UFr2O2S2 (C2/m, #12) | r2SCAN shifted to the HSE06 gap+SOC | refractive index at 589 nm for light polarized at 18° to a 2.00 | RI at 589 nm (11° from the c axis) 2.16 | refractive index for 589 nm light polarised parallel to the b-axis 2.48